Computed values

With PBEsol on rescaled r2SCAN geometries, we obtain for F_i migration in hexagonal Os in P6_3/mmc (remark: not checked against measurements; reaching this path from the most stable site may cost more) a diffusion barrier along [001] without ZPE correction of 1.02 eV and a diffusion barrier along [001] with r2SCAN zero-point correction of 0.96 eV. Calculations on B migration by the interstitial mechanism in Ti5Si3 in P63/mcm with PBEsol on rescaled r2SCAN geometries (remark: not checked against measurements) yield a diffusion barrier along [001] without ZPE correction of 2.86 eV and a diffusion barrier along [001] with r2SCAN zero-point correction of 2.83 eV.